r2SCAN+rVV10 predicts that a pseudomorphic Co bilayer on the Cu(111) surface (remark: the added element's arrangement is assumed) has a workfunction of 5.07 eV.
rev-vdW-DF2 predicts that a (301)-oriented surface of tetragonal CuAl2 (I4/mcm) (outer planes as cut: Cu/Al/Al/Cu at depths of 0.0/0.4/0.5/0.9 Å, axes: 6.0 × 6.0 × 4.9 Å) (remark: not checked against measurements) has a workfunction of 4.30 eV.
RPBE predicts that Ru(0001) with a 1 ML pseudomorphic Al cap (remark: the added element's arrangement is assumed) has a workfunction of 4.27 eV.
rev-vdW-DF2 predicts that a (001)-oriented surface of monoclinic CuAl (C2/m) (outer planes as cut: Al/Al/Al/Cu at depths of 0.0/0.2/0.4/1.7 Å, axes: 12.1 × 4.1 × 6.9 Å) (remark: not checked against measurements) has a workfunction of 4.56 eV.
r2SCAN+rVV10 predicts that the rhodium (111) surface with a quarter of its top-layer atoms replaced by tantalum (remark: the slab's magnetism may be an artefact; the added element's arrangement is assumed) has a workfunction of 5.17 eV.
PBEsol gives a (553)-oriented surface of NiSi2 (fluorite structure, unreconstructed, terrace ending in a whole Si-Ni-Si layer, vicinal to (111), second lowest-energy edge termination in PBEsol at midway chemical potentials, whose least coordinated atom is Ni with 4 neighbours, with 1 fewer Si atom per period than the crystal and its terraces would have) (remark: not checked against measurements) a workfunction of 4.68 eV.
r2SCAN+rVV10 on rescaled PBEsol geometries predicts that the (153) surface of CoSi2 (fluorite structure, unreconstructed, terrace ending in a whole Si-Co-Si layer, vicinal to (111), second lowest-energy edge termination in PBEsol at midway chemical potentials, whose least coordinated atom is Si with 5 neighbours, stoichiometric) (remark: not checked against measurements) has a workfunction of 5.06 eV.
rev-vdW-DF2 predicts that a (100)-oriented surface of orthorhombic PtSi (Pnma) (outer planes as cut: Si/Si/Pt/Pt at depths of 0.0/0.8/1.8/1.9 Å, axes: 5.7 × 3.6 × 6.0 Å) (remark: not checked against measurements) has a workfunction of 5.15 eV. Experimentally, PtSi (Pnma) has a work function of 5.4 eV (approximate mid-value of reported values).
r²SCAN gives a (211)-oriented surface of cubic Mo (Im-3m) (15.4 Å slab, relaxed in the 1×1 cell, cut between atomic planes 1.29 Å apart) a workfunction of 4.08 eV. As measured, the (211) surface of Mo (Im-3m) has a work function of 4.6 eV (bcc, single crystal, (211) face, clean surface, relative to the tip's average work function, probe-hole field emission microscopy).
r2SCAN+rVV10//rev-vdW-DF2 predicts that a (210)-oriented surface of orthorhombic HfSi (Pnma) (outer planes as cut: Hf2/Si2/Si2/Hf2 at depths of 0.0/0.2/1.9/2.0 Å, axes: 6.9 × 3.8 × 5.2 Å) (remark: not checked against measurements) has a workfunction of 3.73 eV.
PBEsol gives the tungsten (110) surface with a quarter of its top-layer atoms replaced by antimony (remark: the added element's arrangement is assumed) a workfunction of 4.39 eV.
optB88-vdW//rev-vdW-DF2 predicts that a (100)-oriented surface of orthorhombic Ni2Si (Pnma) (outer planes as cut: Si/Si/Ni/Ni at depths of 0.0/0.4/0.6/1.2 Å, axes: 5.0 × 3.7 × 7.0 Å) (remark: not checked against measurements) has a workfunction of 4.91 eV. When Ni2Si (Pnma) is measured, the work function is 4.94 eV.
rev-vdW-DF2 gives bare TiC(100) a workfunction of 4.66 eV.
RPBE predicts that single-crystal silver with (100) surface orientation has a workfunction of 4.06 eV.
r2SCAN+rVV10//rev-vdW-DF2 predicts that the (211) surface of VAl3 (I4/mmm) (outer planes as cut: Al/V/Al/Al at depths of 0.0/0.4/0.8/1.2 Å, axes: 3.8 × 3.8 × 8.3 Å) (remark: not checked against measurements) has a workfunction of 4.11 eV.
RPBE on rescaled PBEsol geometries gives a (110)-oriented surface of MoSi2 (C11b structure, unreconstructed) (remark: not checked against measurements) a workfunction of 4.02 eV.